DFT results

crystal, space group, theory, ωln [meV], twice the first moment of the Eliashberg function α²F(ω) [meV²]
hexagonal Ti3N, P6322, PBEsol, 23.4, 218